ScYAs2O8 [I-4m2, No. 119], neutral Y antisite on the Sc site, 48-atom supercell, elemental reference states / DFT (PBEsol) / energy of formation: -0.95 eV
NaMnCl3 [R-3], (10-11) surface, 10.8 Å film / PBEsol+DMFT / maximum dynamically screened moment of a d shell in the paramagnetic state: 4.881 μB / maximum equal-time d-shell moment: 4.892 μB
In5AlMn2Ba2 [I4/mmm, No. 139] / PET-OMat-S (machine-learned potential) (remark: not the ground state) / K_0: 49 GPa
Cu6Pt [R-3, No. 148] / hybrid DFT (HSE06) (remark: doubtful: it includes the strain energy of another functional's geometry) / E_form: -0.09 eV/atom
Si3Ge [Fmm2, No. 42] / DFT (PBEsol) / frequency of the highest optical mode at Γ in the computed cell: 500.0 cm^-1 / mixing enthalpy (reference states: Si and Ge, both in space group I4/mmm): 12.44 meV/atom
Al3AsSb2(10-10) slab [P6_3mc, No. 186], slab thickness = 3.7 Å / MGGAC / ionisation energy: 5.78 eV
La2AsSe [I4_1/amd, No. 141], Sb-on-As substitution, substituted fraction x = 1/8 / DFT (r2SCAN) / unit-cell parameter a: 6.173 Å / c-axis lattice parameter: 12.37 Å / doped-site bond distance d_avg, averaged over the 6 nearest neighbours: 3.161 Å / volumetric strain based on volume per atom: 1.226 %
BSi2P(110) slab [I-42d, No. 122], slab thickness = 12.3 Å / SevenNet-l3i5 (machine-learned potential) / surface energy per unit area: 1.29 J m-2
CaMg2PBi [P3m1], (11-20) surface, 6.7 Å film / DFT (r2SCAN) / CBM depth below vacuum: 3.45 eV
AlZn3 [P4/mmm, No. 123], neutral Zn antisite on the Al site, Al-rich environment, 32 atoms per supercell / MACE-MPA-0 (machine-learned potential) / energy of formation: -0.08 eV
Ga2Au2Sr [P4/nmm, No. 129], neutral Au monovacancy (4-fold site), 30-atom simulation cell / BEEF-vdW / near-Fermi-level density of states (DOS, window half-width ≈ 0.4 eV): 0.470 states/eV per atom
CaCo6Sb4 [P-6m2] / hybrid DFT (HSE06) / near-Fermi-level density of states (DOS, window half-width ≈ 0.4 eV): 0.255 states/eV per atom / spin polarization P close to the Fermi level: 9.97 % / max. atomic spin moment m_s: 1.698 μB
TiVGe [P4/nmm] / r²SCAN+rVV10 / near-Fermi-level density of states (DOS, window half-width ≈ 0.2 eV): 0.537 states/eV per atom
Cr2W3V3, slab model of the (010) surface, ~8 Å thick ({110} of the parent tetragonal lattice), outermost V replaced by Nb / DFT (PBEsol) / calculated energy band gap: 0.00 eV
Al6Cu3Ni2Pt [Fmm2, No. 42] / DFT (r2SCAN) / unit-cell parameter a: 5.899 Å / length of lattice vector b: 5.919 Å / c-axis lattice parameter: 17.57 Å
Co8Mn3Si5 [Pm-3m, No. 221], neutral Co monovacancy, 32-atom supercell, elemental reference states / DFT (PBEsol) / energy of formation: 0.92 eV